Computed values

According to DFT-LDA, Y6AlGaN2 [Fm-3m] (+6.75% shear strain between [110] and [001]) has a density of states within about 0.2 eV of the Fermi level of 0.365 states/eV per atom, an energy relative to the unstrained cell of 19.15 meV/atom and a shear stress of 4.468 GPa.

At the MVS level, Al3 As1 Ga1 N3 [Cm] shows a density of states within about 0.2 eV of the Fermi level of 0.054 states/eV per atom.

At the HSEsol level, HfMoWC2 (hafnium molybdenum tungsten carbide) [R3m] shows a density of states within about 0.2 eV of the Fermi level of 0.492 states/eV per atom.

According to WC, TiNbMoCu [F-43m] (-0.5% biaxial strain in the (001) plane) has a density of states within about 0.2 eV of the Fermi level of 1.003 states/eV per atom and a mean Fermi velocity of 3.361 10⁵ m/s.

According to r2SCAN+SOC, Ir2RhCu intermetallic [Pmm2] has a density of states within about 0.2 eV of the Fermi level of 1.002 states/eV per atom and a mean Fermi velocity of 3.303 10⁵ m/s.

At the GGA-PBEsol level, LaScSb [I4/mmm] shows a density of states within about 0.2 eV of the Fermi level of 1.469 states/eV per atom, a shear modulus (Hill average) of 32.16 GPa, a Young's modulus (Hill average) of 83.34 GPa, an elastic constant C11 of 101.7 GPa, an elastic constant C12 of 54.54 GPa and an elastic constant C13 of 43.39 GPa.

At the HSE level, Zr2RuIn intermetallic [P4/mmm] (at 4 GPa) shows a density of states within about 0.2 eV of the Fermi level of 0.584 states/eV per atom and a mean Fermi velocity of 3.410 10⁵ m/s.

At the HSE level, Mg2ScAu intermetallic [F-43m] shows a density of states within about 0.2 eV of the Fermi level of 0.403 states/eV per atom, a mean Fermi velocity of 4.871 10⁵ m/s, a shear modulus (Hill average) of 38.35 GPa, a Young's modulus (Hill average) of 97.54 GPa, an elastic constant C11 of 93.51 GPa and an elastic constant C12 of 60.04 GPa.

At the SG4 level, BaZn4Ge2Si [P4/mmm] shows a density of states within about 0.2 eV of the Fermi level of 0.241 states/eV per atom.

According to r2SCAN+D3(BJ), Sc3GaC [P63/mmc] has a density of states within about 0.2 eV of the Fermi level of 0.274 states/eV per atom.

At the r²SCAN level, InSn intermetallic [P4/mmm] shows a density of states within about 0.2 eV of the Fermi level of 0.512 states/eV per atom.

At the r²SCAN level, Y2Sc2O (yttrium scandium oxide) [P4/mmm] shows a density of states within about 0.2 eV of the Fermi level of 1.034 states/eV per atom, a Drude plasma energy (mean over directions) of 3.329 eV, a Drude plasma energy (in the basal plane) of 3.141 eV, a Drude plasma energy (along c) of 3.676 eV, a resistivity times mean free path, ρλ (mean over directions) of 13.93 10⁻¹⁶ Ω m² and a resistivity times mean free path, ρλ (in the basal plane) of 15.65 10⁻¹⁶ Ω m².

According to rVV10, S2 Se1 Sn2 Te1 [P3m1] has a density of states within about 0.2 eV of the Fermi level of 0.317 states/eV per atom, a shear modulus (Hill average) of 12.69 GPa, a Young's modulus (Hill average) of 33.67 GPa, an elastic constant C11 of 73.32 GPa, an elastic constant C12 of 32.78 GPa and an elastic constant C13 of 19.69 GPa.

According to DFT-LDA, Lu4S (lutetium sulfide) [R-3m] has a density of states within about 0.2 eV of the Fermi level of 1.128 states/eV per atom.

At the DFT-LDA level, SnWO5 (tin tungsten oxide) [Amm2] (on the lattice of IrWO5) shows a density of states within about 0.2 eV of the Fermi level of 0.111 states/eV per atom.

At the rev-vdW-DF2 level, Ge1 P1 [R-3m] shows a density of states within about 0.2 eV of the Fermi level of 0.079 states/eV per atom and an energy relative to the P-3m1 structure of 6.58 meV/atom.

At the HSE level, TaVAl2 [P4/mmm] shows a density of states within about 0.2 eV of the Fermi level of 0.352 states/eV per atom and a mean Fermi velocity of 4.434 10⁵ m/s.

At the vdW-DF3-opt1 level, ZrIr2Ga intermetallic [P4/mmm] shows a density of states within about 0.2 eV of the Fermi level of 0.347 states/eV per atom.

At the LDA (VWN) level, Hf2Au3 intermetallic [P4/nmm] shows a density of states within about 0.2 eV of the Fermi level of 0.366 states/eV per atom.

According to r2SCAN+SOC, tetragonal rutile VO2 has a density of states within about 0.2 eV of the Fermi level of 0.456 states/eV per atom, a largest spin moment on one atom of 1.115 μB and a largest orbital moment on one atom, in size of 0.022 μB.

At the LAK level, MnCo intermetallic [P-6m2] shows a density of states within about 0.2 eV of the Fermi level of 1.383 states/eV per atom and a mean Fermi velocity of 3.001 10⁵ m/s.

At the HSEsol level, L12 TiPd3 shows a density of states within about 0.2 eV of the Fermi level of 0.281 states/eV per atom and a mean Fermi velocity of 3.283 10⁵ m/s.

According to r²SCAN, C1 Ge1 Si4 [Imm2] has a density of states within about 0.2 eV of the Fermi level of 0.018 states/eV per atom.

According to SCAN, Ni2GaAl intermetallic [P63/mmc] has a density of states within about 0.2 eV of the Fermi level of 0.431 states/eV per atom.